Computed values

| compound | space group | system | functional | remark | result |
|---|---|---|---|---|---|
| β-Si3N4 | P63/m | Zr on Si's site, in its lowest form at each charge | DFT-r2SCAN | the supercell may bias an open shell's anisotropy; not checked against measurements | minimum principal component of the elastic dipole tensor, charge state -1, Fermi level at the valence band maximum (positive for expansion) 14.3 eV; elastic dipole P_mid (intermediate eigenvalue, positive for outward expansion of the crystal), charge -1, E_F = VBM 26.3 eV; maximum eigenvalue of the elastic dipole tensor P_ij for q = -1 and E_F = E_VBM (positive = expansive) 29.4 eV |
| the reaction CHCHCHCCCHO* + O* → CCHCHCCCHO* + OH* on Ir(211) | - | - | harmonic transition-state theory on RPBE//rev-vdW-DF2 | - | log10 of the forward rate constant in s⁻¹ at 200 °C, per site at unit coverages -10.5; log10 of the forward rate constant in s⁻¹ at 300 °C, per site at unit coverages -6.4; log10 of the forward rate constant in s⁻¹ at 400 °C, per site at unit coverages -3.5; log10 of the backward rate constant in site⁻¹ s⁻¹ at 300 °C and unit coverages -3.6 |
| non-crystalline SiO2 carrying 4.1 OH per nm² of surface | - | surface O atom (bonded to Si, and to Si of the adsorbate; 0.4 Å below the adsorbate-free surface's top heavy atom) beside the adsorbed product of the step O-H* + SiMe3Cl → O-SiMe3* + HCl, 0.69 nm⁻² coverage | PBEsol ΔSCF on r²SCAN+rVV10 geometries | its lab check passed, but had no case like this; one small patch, and a learned potential made the glass; the surface is metastable, as it has a lower form; the product may have lower forms | O 1s XPS binding energy referred to the vacuum level of the surface before adsorption and calibrated to a single measured peak 537.58 eV; O 1s core-level shift with respect to the substrate line -0.58 eV |
| reaction of ZnCl2 with CH3OH to form Zn(CH3O)Cl and HCl in the gas phase | - | - | ωB97X-D3(BJ) | - | entropy of reaction at 298 K and 1 bar 4.4 J/(mol K); reaction zero-point energy change ΔE_ZPE -11.7 kJ/mol |
| KNbO3 perovskite | - | (001) film, -2% epitaxial strain, P4mm structure, pseudocubic cell with a ≤ b | DFT-PBEsol | not checked against measurements | site-averaged Nb polar displacement δ_a 0.000 Å; b component of the average Nb polar displacement 0.000 Å; average Nb polar off-centering along c 0.206 Å |
| CH3C(CH2)(CH3)N adsorbed on tetragonal MoSi2(110) with mixed Mo/Si termination | - | - | RPBE//rev-vdW-DF2 | the same calculation in rev-vdW-DF2 missed its lab check | formation energy relative to CH4(g), NH3(g) and H2(g) 3.89 eV |
| non-crystalline InGaZnO4 carrying 6.9 OH per nm² of surface | - | surface Ga atom (bonded to 3 O, and to O of the adsorbate; 1.2 Å below the adsorbate-free surface's top heavy atom) beside intact adsorbed Si(OEt)4, 0.86 nm⁻² coverage | r²SCAN ΔSCF on r²SCAN+rVV10 geometries | its lab check passed, but had no case like this; one small patch, and a learned potential made the glass; the surface is metastable, as it has a lower form; partly dissociated, with a bond stretched by over 18%; a bond of the surface opens | Ga 2p3/2 core-level shift with respect to the substrate line 0.52 eV; initial-state contribution to the Ga 2p3/2 core-level shift relative to the substrate peak 0.13 eV; final-state component of the Ga 2p3/2 CLS (referenced to the substrate line) 0.39 eV |
| elementary step CH3CH(CH)NC(CH3)NCH(CH3)CH3* + O* → CH3CH(CH)NC(CH3)NCH(CH2)CH3* + OH* on Co(0001) | - | - | rev-vdW-DF2 | - | C-H bond length in the transition state (breaking bond) 1.42 Å; hydrogen-oxygen distance in the activated complex (bond being formed) 1.24 Å; abs(ν_imag) at the TS, rigid slab 1354 cm-1; q_Bader(ads) at the TS -1.76 e; E_ZPE(TS) − E_ZPE(IS) -0.16 eV |
| the gas-phase dissociative ionization e⁻ + MoCl3(PMe3) → MoCl3⁺ + PMe3 + 2 e⁻ | - | - | r²SCAN-D4//ωB97X-D3(BJ) | not checked against measurements; a ground state's spin is unsure | 0 K thermochemical threshold energy 10.29 eV |
| non-crystalline TiO2 with 4.1 surface OH groups per square nanometer | - | MoO2Cl2 adsorbed, surface cell area 1.46 nm² | optB88-vdW//r²SCAN+rVV10 | not checked against measurements; one patch of a glass that a learned potential made | molecular ΔE_ads (negative for binding) -1.27 eV |
| TiAl | P4/mmm | antiphase boundary on (100), with a shift of 1/2[011] | PBEsol on r²SCAN geometries | the same calculation in r2SCAN missed its lab check | fault energy per unit area 314 mJ/m² |
| MgAg2In | Fm-3m, no. 225 | r2SCAN-relaxed structure | HSE06 + Boltzmann transport with a constant mean free path | the same calculation in r2SCAN missed its lab check; the lattice has imaginary phonons at 295 K in one or more functionals | single-band carrier concentration at 295 K from the absolute value of the mean R_H 2.62 ×10²² cm⁻³; Hall mobility μ_H at 295 K per nanometer of mean free path 1.96 cm²/Vs |
| gaseous TiCl4(NMe3) | - | name: tetrachloro(trimethylamine)titanium | ωB97M-V//ωB97X-D3(BJ) | not checked against measurements; far from the other functionals | adiabatic EA 2.89 eV; first VDE of the corresponding monoanion 3.29 eV |
| HfO2 | Pca21 | C on Hf's site, with the pure elements as reservoirs | rev-vdW-DF2 with HSE06 band edges | not checked against measurements | formation energy with the Fermi level at midgap 9.05 eV; stable charge state q at midgap E_F 0.00 e |
| gallium mononitride | - | H at an interstitial site paired with a N vacancy defect, charge +1, spin 1/2, about Cs symmetry, nucleus: Ga with 1 H at 1.79 Å and 3 N at 1.90 to 1.93 Å, 3.43 Å from the atom with the most spin | DD-PBE0 on HSE06 geometries | this charge is never the stable one | ⁶⁹Ga nuclear quadrupole coupling eQV_zz/h 55.2 MHz; N↑ − N↓ in the atom's Voronoi cell 0.010 electrons |
| the gas-phase dissociative ionization e⁻ + Ag(PH3) → Ag + PH3⁺ + 2 e⁻ | - | - | CCSD(T)//ωB97X-D3(BJ) | not checked against measurements | 0 K thermochemical threshold energy 10.00 eV |
| amorphous Al2O3 with 7.2 OH per nm² | - | reaction [C3H4F3S]* + MoO2Cl2 → Cl* + [C3H4F3S]MoO2Cl at a full inhibitor layer of CF3C2H4SH (bound by CF3C2H4SH + OH* → C3H4SF3* + H2O; 2.7 per nm²), 1.11 nm² cell, gas at 10 Pa | transition-state theory on rev-vdW-DF2//r²SCAN+rVV10 | not checked against measurements; no saddle was found; one patch of a glass that a learned potential made; the products lie above the transition state; the slab has a lower form; with estimated vibrations | log10 of the probability of reaction per gas-surface collision at 400 °C 0.0 |
| In-substituted AlN in the layered hexagonal phase, kept flat, with In at 25% cation-site occupancy | - | σ = 0, single SQS configuration, Al36In12N48 | DFT-r2SCAN | not checked against measurements | a 3.394 Å; unit-cell edge c 4.425 Å |
| adsorbed NH2 on Ru(10-11) | - | - | r²SCAN+rVV10//rev-vdW-DF2 | the same calculation in rev-vdW-DF2 missed its lab check | E_f (vs. NH3(g), H2(g)) -1.08 eV |
| Sc2AlSi2 | P4/mbm | - | DFT-r2SCAN | - | lattice constant a 6.585 Å; unit-cell edge length c 3.997 Å |
| hafnium(IV) silicate | I41/amd, no. 141 | La substitutional on Si, Δμ_i = 0 for all elements, relative to the elemental phases | DFT-HSE06 | a hybrid suits this metal reservoir poorly; not checked against measurements | defect formation energy of the -1 charge state for E_F at the valence band edge 8.24 eV |
| 2H-WSe2 | P63/mmc | Re on W's site | r²SCAN+rVV10 with HSE06 band edges | spin-orbit coupling matters here, and is left out; less sure for a partly filled d or f shell; a charge may not be stable | (0/-1) acceptor level above the valence band 1.41 eV; (0/-1) acceptor level below the conduction band 0.09 eV |
| wolfram | Pm-3n, no. 223 | vacancy-trapped hydrogen, minimum-energy site among the crystallographically distinct W positions | RPBE on rescaled r²SCAN geometries | not checked against measurements | base-10 logarithm of the number of vacancies per host atom needed to bind half of the hydrogen atoms at 100 °C -12.8; base-10 logarithm of the number of vacancies per host atom needed to bind half of the hydrogen atoms at 400 °C -7.1; base-10 logarithm of the number of vacancies per host atom needed to bind half of the hydrogen atoms at 800 °C -4.4 |
| wurtzite-type Al0.75Sc0.25N with indium substituted on 4.17% of the cation sites | - | σ = 0, single SQS configuration, Al34Sc12In2N48 | r²SCAN+rVV10 | - | low-frequency dielectric constant for E ⊥ c, clamped cell 9.20; clamped static relative permittivity along the c axis 11.98 |
| vapor-phase conversion of Mo(CO)5 into Mo(SiH2Cl)Cl(CO)5 via SiH2Cl2 oxidative addition | - | - | transition-state theory with Eckart tunneling on ωB97M-V//ωB97X-D3(BJ) | this method missed its lab check on rates; may be far slower at low pressure | log10 of the high-pressure-limit rate constant (cm³ molecule⁻¹ s⁻¹) at 100 °C -16.9; log10 of the high-pressure-limit rate constant (cm³ molecule⁻¹ s⁻¹) at 200 °C -16.5; log10 of the high-pressure-limit rate constant (cm³ molecule⁻¹ s⁻¹) at 300 °C -16.2; log10 of the high-pressure-limit rate constant (cm³ molecule⁻¹ s⁻¹) at 400 °C -16.0 |
| 4H-carborundum | P63mc, no. 186 | Cl substitutional on C paired with C on the Si site, 4H polytype, charge +3, Cs symmetry, local vibrational mode: the 4th highest of 4, mostly of atoms other than the defect's C, in a phonon gap | DFT-r2SCAN | its lab check passed, but had no case like this | ω_harm 648 cm-1 |
| Ne + Ti system (two neutral atoms in free space) | - | lowest-energy spin-unrestricted solution found | scalar-relativistic r²SCAN | - | expectation value of S² at a separation of 2.6 Å 6.00; expectation value of S² at a separation of 2.8 Å 6.00 |
| short-circuited TiN(111)/AlN(0001)/TiN(111) capacitor with a wurtzite film and Ti-terminated electrodes | - | single-domain slab with 16 cation planes, TiN in the NaCl structure strained to fit it, atomically abrupt interfaces | LDA on r²SCAN+rVV10 geometries | the same calculation in HSE06 missed its lab check; sensitive to spin | electron barrier Φ_e at the interface with negative bound polarization charge 1.93 eV; electron barrier height for polarization directed toward the interface 2.19 eV; hole barrier height for polarization directed away from the interface 2.39 eV; hole Schottky barrier height with polarization pointing toward the interface 2.14 eV |
| the aqueous cleavage of the Si-Si bond of Si(SiH3)(NH2)(OH)-SiH3 (a cluster model of silicon with nitrogen) by OH⁻ | - | 3 further explicit waters, etchant at 1 mol/L, associative path | LC-ωPBE-D3(BJ)/SMD//B3LYP-D4 | this method missed its lab check | ΔG_RC relative to isolated reactants (T = 25 °C) -3.0 kJ/mol; G_rel of the 1st TS (forming Si–O bond, 25 °C, zero at separated reactants) 47.6 kJ/mol; Gibbs energy change from the separated reactants to the first intermediate (adduct) at 25 °C 23.6 kJ/mol; Gibbs free energy of TS2 (Si–Si bond cleavage) relative to the separated reactants at 25 °C 33.4 kJ/mol; G_rel of intermediate 2 after bond scission and attachment of a new group to the center (25 °C, reference: separated reactants) 7.0 kJ/mol; Gibbs energy ΔG of transition state 3 (hydrogen transfer step) with respect to infinitely separated reactants at 25 °C 11.0 kJ/mol |
| unsupported (011) nanosheet comprising 8 cationic layers of orthorhombic Pca21-ZrO2 | - | polar c axis, NH2⁻ groups added to the positive face and H⁺ ions to the negative face, 1 of each per 38 Å² surface cell | r²SCAN+rVV10 | not checked against measurements | interplanar spacing of cation planes 7 and 8, indexed from the surface the polarization points toward 1.618 Å |
| an isolated pair of neutral Ge and La atoms | - | lowest electronic state found, relative to the separate atoms | scalar-relativistic PBE0 | not checked against measurements | interaction potential at an internuclear distance of 0.3 Å 10527.5 eV; interaction potential at an internuclear distance of 0.35 Å 7134.4 eV; interaction potential at an internuclear distance of 0.4 Å 4925.9 eV; interaction potential at an internuclear distance of 0.45 Å 3456.2 eV; interaction potential at an internuclear distance of 0.5 Å 2508.1 eV; interaction potential at an internuclear distance of 0.6 Å 1416.3 eV |
| a-In–Ga–Zn–O with cation ratio In:Ga:Zn = 3:1:1 | - | O atom (bonded to 4 In; 3.39 Å from the defect) at an O vacancy (charge +2; the missing O was bonded to 2 In and 1 Zn; nearest metals In at 2.6 Å, In at 2.6 Å, Zn at 2.9 Å, Ga at 3.1 Å and In at 3.5 Å) | DFT-r2SCAN | such values missed their lab check; a learned potential made the glass; includes a lasting rearrangement of the glass | oxygen-17 quadrupolar coupling C_Q 1.68 MHz; asymmetry η_Q of the quadrupole coupling tensor 0.03 |